Computed values

formula & symmetry & system & theory & result \\
\hline
monoclinic Pt$_{2}$Se$_{3}$TaTe$_{3}$ & Cm & P = 4 GPa & r2SCAN+D3(BJ)-ATM+SOC & average DOS within approximately ±0.2 eV of the Fermi level 0.488 states/eV per atom \\
InBiS2 & R-3m & +2.4% biaxial strain in the (0001) plane & optPBE-vdW & average DOS within approximately ±0.2 eV of the Fermi level 0.165 states/eV per atom; ⟨v$_{F}$⟩ 9.884 10⁵ m/s; energy relative to the unstrained structure 9.103 meV/atom; average in-plane normal stress (+ tensile, − compressive) 2.257 GPa \\
Nb2GaC & R-3m & on the lattice of V2GaC & PBEsol+SOC & average DOS within approximately ±0.2 eV of the Fermi level 0.365 states/eV per atom; ⟨v$_{F}$⟩ 5.862 10⁵ m/s \\
cubic HfWMn$_{4}$ intermetallic & F$\bar{4}$3m & at the lattice parameters of TiWMn$_{4}$ & r2SCAN-L & average DOS within approximately ±0.2 eV of the Fermi level 1.490 states/eV per atom \\